Mo<sub>3</sub>WAu<sub>8</sub> (space group No. 44) by MACE-MPA-0 (machine-learned potential) → average volume per atom 16.8 Å³ per atom
MgCu2V2O8 (space group C2/m) by DFT-HSE06 (remark: not the ground state) → max. atomic spin moment m<sub>s</sub> 0.728 μ_B
monoclinic Y4SiPTe2 (space group P2/m, No. 10), As_Si, 1 in 4 by DFT (LDA) → DOS near E<sub>F</sub> (about ±0.4 eV) 0.313 states/eV per atom
Mn<sub>3</sub>N<sub>2</sub>, (101) slab, ~11 Å thick, outermost Mn replaced by Cd by DFT-PBEsol → spin polarization around the Fermi energy -28.48 %, max. atomic spin moment m<sub>s</sub> 2.415 μ_B
Pd<sub>2</sub>AuCu<sub>3</sub> (space group No. 123), Fe<sub>Pd</sub>, sublattice concentration 1/8 by DFT-r2SCAN → DOS near E<sub>F</sub> (about ±0.4 eV) 0.378 states/eV per atom, spin polarization around the Fermi energy -30.55 %, net spin magnetization integrated over the cell 3.595 μ_B, max. atomic spin moment m<sub>s</sub> 3.321 μ_B
RbAg<sub>3</sub>Te<sub>2</sub> (space group No. 12), (110) face, film 8.7 angstroms in thickness by DFT-PBEsol → mean distance to the closest neighbouring atom 2.855 Å, slab thickness between the outermost nuclei 7.684 Å, shortest nearest-neighbor distance 2.602 Å
Ca<sub>2</sub>MgZn<sub>3</sub> (space group No. 194), neutral v<sub>Ca</sub>, supercell size: 36 atoms by SOGGA11 → DOS near E<sub>F</sub> (about ±0.4 eV) 0.543 states/eV per atom
SrPt<sub>3</sub>Si<sub>2</sub> (space group No. 194), (10-10) face, film 7.2 angstroms in thickness by DFT-HSE06 → calculated band gap 0.00 eV
Al<sub>4</sub>PAsSb<sub>2</sub> (space group No. 38), Se<sub>P</sub>, sublattice concentration 1/4 by mBEEF (remark: doubtful) → net spin magnetization integrated over the cell 0.108 μ_B, max. atomic spin moment m<sub>s</sub> 0.012 μ_B
Fe<sub>2</sub>Rh<sub>2</sub>Pt<sub>5</sub> (space group No. 69), (010) face, film 11.4 angstroms in thickness by DFT-r2SCAN → magnetization M 1.14 μB per atom
SnGe4S4Te (space group R3m), (11-20) surface, 7.8 Å film by TM → VBM depth below vacuum 4.84 eV
AuCu<sub>5</sub>Zn<sub>2</sub> (space group No. 55), Ni<sub>Au</sub>, sublattice concentration 1/4 by DFT-r2SCAN → DOS near E<sub>F</sub> (about ±0.4 eV) 0.291 states/eV per atom
LaCuPdSb<sub>2</sub> (space group No. 67), In<sub>Sb</sub> (4-fold site), sublattice concentration 1/12 by PET-OMAD-S (machine-learned potential) → energy of substitution 0.01 eV
ZrMoO<sub>5</sub> (space group No. 15), Cl<sub>O</sub> (site 2 of 3), sublattice concentration 1/20 by vdW-DF → net spin magnetization integrated over the cell 1 μ_B, max. atomic spin moment m<sub>s</sub> 0.680 μ_B
SrPb<sub>4</sub>Se<sub>2</sub>S<sub>3</sub> (space group No. 71) by DFT-HSE06 → average volume per atom 28.0 Å³ per atom
SrLa3Al8 (space group P3m1) by DFT-PBEsol → DOS near E<sub>F</sub> (about ±0.4 eV) 0.602 states/eV per atom
PtPdAgGa (space group No. 99), neutral Ag<sub>Pt</sub>, supercell size: 32 atoms by DFT-r2SCAN → average outward breathing displacement of the defect's nearest neighbours 0.013 Å, max. displacement of host atoms 0.057 Å
wurtzite BP, (10-10) face, film 16.5 angstroms in thickness by r2SCAN+D4 → electron affinity (EA) 4.42 eV
CdGdPd<sub>2</sub> (space group No. 225) by HLE17 → calculated band gap 0.00 eV
Rh<sub>2</sub>Cu (space group No. 164), Zn<sub>Cu</sub>, sublattice concentration 1/9 by DFT-HSE06 → energy of substitution -0.92 eV
La<sub>2</sub>Pt<sub>4</sub>Al<sub>3</sub>Si (space group No. 115), neutral Pt<sub>i</sub>, 30-atom cell, μ<sub>i</sub> = μ<sub>i</sub>(pure element) by r2SCAN+SOC (remark: doubtful: it includes the strain energy of another functional's geometry) → defect formation enthalpy ΔH<sub>f</sub> 0.73 eV
VTaO<sub>4</sub> (space group No. 12), neutral Ta<sub>V</sub>, supercell size: 36 atoms by HSE12s → calculated largest energy gap near the Fermi level 2.082 eV, calculated gap between the highest occupied and lowest unoccupied levels 0.769 eV, net spin magnetization integrated over the cell 12 μ_B, max. atomic spin moment m<sub>s</sub> 2.198 μ_B
Mo<sub>2</sub>O<sub>2</sub>Br<sub>3</sub>Cl<sub>5</sub> (space group No. 1) by rev-vdW-DF2 → formation enthalpy -1.20 eV atom⁻¹
Y<sub>2</sub>ZrIr<sub>3</sub> (space group No. 194), (10-10) face, film 4.9 angstroms in thickness by r2SCAN+SOC (remark: doubtful: it includes the strain energy of another functional's geometry) → specific surface energy 1.87 J/m^2
Sr<sub>2</sub>OTe (space group No. 129), Bi<sub>Te</sub>, sublattice concentration 1/8 by optB86b-vdW → calculated largest energy gap near the Fermi level 1.306 eV, calculated gap between the highest occupied and lowest unoccupied levels 0.000 eV
FeB (space group Pnma) by DFT-r2SCAN → calculated band gap 0.00 eV; vs expt.: band gap 0 eV (a metal, no gap)
double perovskite La<sub>2</sub>MnNiO<sub>6</sub> (space group No. 14), (010) face, film 8.1 angstroms in thickness by DFT-HSE06 → VBM depth below vacuum 6.44 eV
Zn<sub>2</sub>SnSiAs<sub>4</sub> (space group No. 121) by PET-OMat-S (machine-learned potential) → elastic constant C<sub>44</sub> 45.11 GPa, Poisson's ratio from the Hill-averaged bulk and shear moduli 0.258, isotropic aggregate V<sub>P</sub> 4.576 km s⁻¹, polycrystalline transverse sound velocity 2.614 km s⁻¹, θ<sub>D</sub> from elastic constants 299.2 K
Ru<sub>2</sub>Co<sub>2</sub>CuAl<sub>5</sub> (space group No. 123) by DFT-PBEsol → minimum optical phonon frequency ω<sub>min</sub> at the Γ point (imaginary modes negative) 86.84 cm⁻¹
NbRhNi (space group No. 38) by DFT-HSE06 → DOS near E<sub>F</sub> (about ±0.2 eV) 0.394 states/eV per atom
Rb2ZrBr6, (111) film, about 12 Å thick (on the ordered crystal's own axes), with Tl for the outermost Rb by PBEsol+SOC → electron affinity (EA) 4.14 eV
La<sub>7</sub>Bi<sub>2</sub>SbN<sub>2</sub> (space group No. 139), neutral v<sub>La</sub> (site 3 of 3), supercell size: 24 atoms by DFT-PBEsol → DOS near E<sub>F</sub> (about ±0.4 eV) 0.708 states/eV per atom